{"compound": "Sc2PdSi2", "space_group": "P4/mbm, #127", "system": "(100) face, film thickness 12.6 Å", "method": "hybrid DFT (HSE06)", "calculated band gap [eV]": 0.00}
{"compound": "IrSbAs", "space_group": "P2_1/c, #14", "system": "(001) face, film thickness 8.8 Å", "method": "r²SCAN+D3(BJ)-ATM", "surface energy [J/m2]": 1.47}
{"compound": "paramontroseite VO2", "space_group": "Pnma, #62", "system": "point defect Sn_{V}, 1 of 8 replaced", "method": "DFT-PBEsol", "lattice constant a [Å]": 9.370, "lattice constant b [Å]": 2.882, "lattice constant c [Å]": 4.845, "mean distance from the doped site to its 6 nearest neighbours [Å]": 2.045, "change in volume per atom [%]": 4.679}
{"compound": "Ag5Al6", "space_group": "C2/m, #12", "system": "point defect Ge_{Al} (next to 2 Ag and 10 Al), 1 of 18 replaced", "method": "DFT (LDA)", "remark": "doubtful: it includes the strain energy of another functional's geometry", "substitution energy [eV]": 0.27}
{"compound": "hexagonal-diamond Ge", "method": "r²SCAN+rVV10", "calculated gap between filled and empty levels [eV]": 0.116}
{"compound": "ordered Cd0.625Hg0.375Se0.75Te0.25", "space_group": "P1, #1", "system": "neutral point defect V_{Hg} (next to 4 Se), cell size N_atoms = 32", "method": "mTASK", "calculated widest gap near the Fermi level [eV]": 1.401, "calculated gap between filled and empty levels [eV]": 0.000}
{"compound": "Pt4In", "space_group": "Imma, #74", "method": "DFT-PBEsol", "energy of formation [eV/atom]": -0.23}
{"compound": "ordered In0.5Ga0.5Se0.75Te0.25", "space_group": "Pm, #6", "method": "rVV10", "calculated gap between filled and empty levels [eV]": 0.000}
{"compound": "Fe3Si", "space_group": "P63/mmc", "system": "(0001) surface, 6.1 Å film", "method": "hybrid DFT (HSE06)", "remark": "doubtful: it includes the strain energy of another functional's geometry", "surface energy [J/m2]": 1.57}
{"compound": "Sr2PtNiO6", "space_group": "R-3", "system": "neutral O vacancy, 40-atom cell", "method": "DFT-PBEsol", "density of states within about 0.4 eV of the Fermi level [states/eV per atom]": 0.638}
{"compound": "Ag3HfF7", "space_group": "Cm, #8", "system": "point defect Cl_{F} (site 2 of 5), 14.3% Cl substitution", "method": "hybrid DFT (HSE06)", "calculated widest gap near the Fermi level [eV]": 3.952, "calculated gap between filled and empty levels [eV]": 3.952}
{"compound": "Ga7AlP6As2", "space_group": "Cmm2", "system": "Si substituting for As, 1 in 4", "method": "AK13", "calculated widest gap near the Fermi level [eV]": 1.930, "calculated gap between filled and empty levels [eV]": 0.000}
{"compound": "Y4Sc3InN8", "space_group": "R3m", "system": "neutral Cu interstitial, 48-atom cell, from the pure elements", "method": "optB86b-vdW", "remark": "doubtful: it includes the strain energy of another functional's geometry", "defect formation energy [eV]": 3.82}
{"compound": "SrS", "system": "(001) film, thickness ≈ 15 Å", "method": "DFT-PBEsol", "calculated smallest direct gap [eV]": 2.351}
{"compound": "chalcopyrite CdGeP2", "space_group": "I-42d", "system": "B substituting for Ge, 1 in 8", "method": "DFT (r2SCAN)", "substitution energy [eV]": 1.07}
{"compound": "Sr2AgGa", "space_group": "P4/mmm, #123", "system": "neutral point defect Ag_{Ga}, cell size N_atoms = 32", "method": "hybrid DFT (HSE06)", "density of states within about 0.4 eV of the Fermi level [states/eV per atom]": 0.553}
{"compound": "KTl2Br3", "space_group": "Immm", "system": "(010) surface, 9.8 Å film", "method": "DFT (r2SCAN)", "electron affinity [eV]": 2.14}
{"compound": "GeSiN2O", "space_group": "Cc, #9", "system": "(010) face, film thickness 5.6 Å", "method": "DFT (LDA)", "electron affinity [eV]": 4.52}
{"compound": "HfTiMoCu", "space_group": "P4mm, #99", "system": "neutral point defect V_{Hf}, pure-element reservoirs, 32-atom supercell", "method": "hybrid DFT (HSE06)", "remark": "doubtful: it includes the strain energy of another functional's geometry", "defect formation energy [eV]": 3.46}
{"compound": "L12 Fe3Ga", "space_group": "Pm-3m", "system": "Co substituting for Fe, 1 in 24", "method": "DFT-PBEsol", "density of states within about 0.4 eV of the Fermi level [states/eV per atom]": 0.680, "spin polarisation near the Fermi level [%]": -24.05, "net spin moment of the cell [μB]": 54.42, "largest spin moment on one atom [μB]": 2.387}
{"compound": "B11 TiAu", "space_group": "P4/nmm", "system": "Al substituting for Ti, 1 in 16", "method": "DFT (r2SCAN)", "substitution energy [eV]": 0.27}
{"compound": "ScPdCuNi3", "space_group": "R3m", "method": "MS2", "remark": "doubtful: it includes the strain energy of another functional's geometry", "energy of mixing from ScPdNi4 and ScPdCu4 in the F-43m structure [meV/atom]": 10.72}
{"compound": "Ir2Co", "space_group": "C2/m, #12", "system": "(100) face, film thickness 18.6 Å", "method": "DFT-PBEsol", "work function [eV]": 5.27}
{"compound": "Sc3Ni4P4", "space_group": "C2/m", "system": "neutral Ni-on-Sc antisite (6-fold site), 33-atom cell", "method": "DFT-PBEsol", "density of states within about 0.4 eV of the Fermi level [states/eV per atom]": 0.428}
{"compound": "w-BN", "space_group": "P63mc", "system": "Cl substituting for N, 4.17% Cl", "method": "DFT (r2SCAN)", "remark": "doubtful: the cell's symmetry or starting geometry may have kept it from a lower structure", "net spin moment of the cell [μB]": 1.937, "largest spin moment on one atom [μB]": 0.158}
{"compound": "RhIn3", "space_group": "Pnma", "method": "optPBE-vdW", "energy of formation [eV/atom]": -0.23}
{"compound": "chalcopyrite ZnSiP2", "system": "point defect Sc_{Zn}, 1 of 8 replaced", "method": "DFT-PBEsol", "remark": "doubtful: the moment doesn't fit the electron count, so bands are partly filled on this k-mesh", "net spin moment of the cell [μB]": 0.654, "largest spin moment on one atom [μB]": 0.197}
{"compound": "CaLa3Te4", "space_group": "P6_3/mmc, #194", "system": "point defect Se_{Te} (next to 3 Ca and 3 La), 3.12% Se substitution", "method": "HSE03", "density of states within about 0.4 eV of the Fermi level [states/eV per atom]": 0.483}
{"compound": "Mg3HfAu4", "space_group": "P4/mmm, #123", "system": "(110) face, film thickness 11.4 Å", "method": "PET-OMAD-S (machine-learned potential)", "surface energy [J/m2]": 1.05}
{"compound": "Zr2Ir2SiGe", "space_group": "Pmn21", "method": "DFT (r2SCAN)", "calculated band gap [eV]": 0.00}
{"compound": "SrCa2Zn2", "space_group": "Cmmm, #65", "system": "(100) face, film thickness 6.6 Å", "method": "DFT (r2SCAN)", "work function [eV]": 2.66}
{"compound": "Be2Ag4SiGeTe8", "space_group": "Amm2", "method": "PET-OMat-S (machine-learned potential)", "bulk modulus [GPa]": 44}